First-principles data

| formula | case | functional | remark | initial-state In 1s binding-energy shift (relative to its element's mean in the defect-free film) [eV] | initial-state In 1s binding-energy shift (relative to the same atom without the defect) [eV] |
|---|---|---|---|---|---|
| non-crystalline In–Ga–Zn oxide with [In]:[Ga]:[Zn] = 2:1:1 | In atom (bonded to 5 O; to 6 O without the defect; 3.39 Å from the defect) at an O vacancy (charge 0; the missing O was bonded to 3 In and 1 Ga; nearest metals In at 1.8 Å, Ga at 1.9 Å, In at 2.6 Å, In at 3.4 Å and In at 3.6 Å) | r2SCAN | not checked against measurements; a learned potential made the glass; with the core hole its sign may differ | 0.10 | 0.34 |
| amorphous InGaZnO4 | In atom (bonded to 6 O; 3.52 Å from the defect) at an O vacancy holding two H (charge 0; as two H on metals; the missing O was bonded to 2 Ga and 1 Zn; nearest metals Ga at 1.9 Å, Zn at 2.1 Å, Ga at 2.5 Å, Ga at 3.1 Å and Zn at 3.4 Å) | r2SCAN | not checked against measurements; a learned potential made the glass; with the core hole its sign may differ | -0.26 | -0.08 |
| amorphous In-Ga-Zn oxide (In:Ga:Zn = 2:1:2) | In atom (bonded to 5 O; to 6 O without the defect; 2.40 Å from the defect) at an O vacancy (charge 0; the missing O was bonded to 3 In and 1 Ga; nearest metals Ga at 1.8 Å, In at 2.0 Å, In at 2.4 Å, In at 2.5 Å and Ga at 3.5 Å) | r2SCAN | not checked against measurements; a learned potential made the glass; with the core hole its sign may differ | -0.03 | 0.48 |
| amorphous In-Ga-Zn oxide (In:Ga:Zn = 5:1:6) | In atom (bonded to 5 O; 3.08 Å from the defect) at interstitial H (charge -1; as H on metal; nearest metals Zn at 1.7 Å, Zn at 1.7 Å, Ga at 2.8 Å, Zn at 3.0 Å and In at 3.1 Å) | r2SCAN | not checked against measurements; a learned potential made the glass; usually not the lowest form at this charge; without the cell's charged background, about 0.2 eV higher per unit of positive charge; with the core hole its sign may differ | -0.01 | -0.01 |
| non-crystalline In–Ga–Zn oxide with [In]:[Ga]:[Zn] = 5:1:3 | In atom (bonded to 6 O; 3.67 Å from the defect) at interstitial H (charge -1; as H on metal; nearest metals Zn at 1.7 Å, In at 1.9 Å, In at 2.9 Å, Zn at 3.1 Å and In at 3.5 Å) | r2SCAN | not checked against measurements; a learned potential made the glass; usually not the lowest form at this charge; includes a lasting rearrangement of the glass; without the cell's charged background, about 0.2 eV higher per unit of positive charge; with the core hole its sign may differ | -0.09 | 0.12 |
| amorphous In2O3 | In atom (neighbours O at 2.05, 2.14, 2.15, 2.35 and 2.55 Å; H at 1.84 Å; nearest metal In at 3.18 Å; 1.84 Å from the defect) at interstitial H (charge -1; as H on metal; nearest metals In at 1.8 Å, In at 2.0 Å, In at 2.8 Å, In at 3.2 Å and In at 3.3 Å) | r2SCAN | not checked against measurements; a learned potential made the glass; usually not the lowest form at this charge; without the cell's charged background, about 0.2 eV higher per unit of positive charge; with the core hole its sign may differ | 0.20 | -0.19 |
| In-Ga-O in the amorphous phase (In:Ga at. ratio 3:1) | In atom (neighbours O at 2.11, 2.14, 2.15, 2.21, 2.34 and 2.40 Å; nearest metal In at 3.24 Å; 2.05 Å from the defect) at an O vacancy (charge +2; the missing O was bonded to 2 In and 1 Ga; nearest metals In at 2.1 Å, Ga at 2.4 Å, In at 2.8 Å, In at 3.1 Å and In at 3.5 Å) | r2SCAN | not checked against measurements; a learned potential made the glass; includes a lasting rearrangement of the glass; without the cell's charged background, about 0.2 eV higher per unit of positive charge; with the core hole its sign may differ | 0.44 | 0.48 |
| In-Zn-O in the amorphous phase (In:Zn at. ratio 1:1) | In atom (bonded to 6 O; to 5 O without the defect; 3.53 Å from the defect) at an O vacancy holding two H (charge 0; as two H on metals; the missing O was bonded to 4 In; nearest metals In at 2.1 Å, In at 2.1 Å, In at 2.3 Å, In at 2.5 Å and In at 3.5 Å) | r2SCAN | not checked against measurements; a learned potential made the glass; includes a lasting rearrangement of the glass; with the core hole its sign may differ | 0.12 | -0.12 |